Calculated properties

- Mo3Si [Pm-3n], interstitial Mo: PBEsol + transition-state theory with r2SCAN vibrations (remark: the same calculation in r2SCAN missed its lab check on diffusion in compounds; its lowest form is Mo on Si's site plus Si interstitial) base-10 logarithm of the defect diffusivity in cm²/s at 300 °C -10.0
- amorphous SiCN:H dielectric whose H atomic fraction is 39% (represented by Si36N22C28H54), reaction Si-N + HBr → Si-Br + H-N of one molecule with one Si-N bond, mean over 3 typical bonds: r2SCAN on r2SCAN+rVV10 geometries (remark: the same calculation in r2SCAN+rVV10 missed its lab check on reaction energies; the glass is a bond-switching model; many such bonds gave no path) energy of reaction from the separated gas molecule and glass, negative when energetically favored -0.01 eV
- bare W(110) slab, surface W atom (bonded to H and 10 W, and to B of the adsorbate; level with the adsorbate-free surface's top heavy atom; one of 2 alike) beside reacted B2H6 (split into BH3 (on W), BH2 (on W) and H (on W)), coverage 0.88 per nm²: PBEsol ΔSCF on r2SCAN+rVV10 geometries (remark: its lab check passed, but had no case like this; other products may be lower) W 4f7/2 core-electron binding energy (CEBE) from EF on a scale anchored to one measured line 31.14 eV, W 4f7/2 core-level shift with respect to the substrate line -0.26 eV
- solution-phase equilibrium [MoO3F(H2O)]⁻ ⇄ [MoO3F(OH)]²⁻ + H⁺ (solvent: water): LC-ωPBE-D3(BJ)/SMD//B3LYP-D4 with no outer waters and a literature proton hydration energy (remark: the same calculation in ωB97M-V/SMD missed its lab check; the method's mean absolute error on like measurements is 4.1 log units) pKa value at 25 °C 12.7
- zinc-blende GaAs [#216], hydrogen-for-arsenic substitution: r2SCAN with HSE06 band edges ZPL energy for electron capture by the +2 charge state 0.70 eV, Franck-Condon shift dFC for capture of an electron by a center of charge +2 0.30 eV, average phonon energy for electron capture in charge state +2 21 meV, classical NMP barrier (e⁻ capture, initial charge state +2) 0.13 eV, luminescence band width at room temperature for capture of an electron by the defect with charge +2 0.30 eV
- densified SiO2 glass, one Ar atom, at one cell's lowest site, centred 2.43 Å from the nearest atom of the undisturbed glass, closest contact Ar to O 2.75 Å, at rest: r2SCAN+rVV10 (remark: the glass is a bond-switching model) highest harmonic frequency from the guest-only partial Hessian 200 cm^-1, 2nd highest harmonic normal-mode frequency of the gas species with the glass network fixed 100 cm^-1, guest harm. vib. freq. (3rd highest, glass fixed) 80 cm^-1
- bare Ru(0001), inhibitor layer of 3-hexyne (bound by hexyne → C6H9* + ½ H2), 1.57 nm² cell: r2SCAN+rVV10 (remark: this method missed its lab check on layers' densities and losses) saturated surface coverage, with filling stopped when sites run out or the energy gain per further molecule is more than 2.0 eV below that of the first 3.2 molecules per nm²
- HfZrO4 [Pc], C on O's site next to interstitial H, an ordered alloy, in its lowest form at each charge: DFT-HSE06 (remark: not checked against measurements) ΔE^f (q = -1, EF = Ev, hydrostatic, ΔV/V0 = -1.5%) 150 meV, ΔE^f (q = -1, EF = Ev, hydrostatic, ΔV/V0 = +1.5%) -138 meV, ΔE_form (-2% biaxial strain, (001) plane, q = -1, EF at VBM) 203 meV, ΔE_form (+2% biaxial strain, (001) plane, q = -1, EF at VBM) -172 meV, formation energy change ΔE_form at the VBM for defect charge -1 (uniaxial stress ∥ [100], -1% strain) 19 meV, formation energy change ΔE_form at the VBM for defect charge -1 (uniaxial stress ∥ [100], +1% strain) -17 meV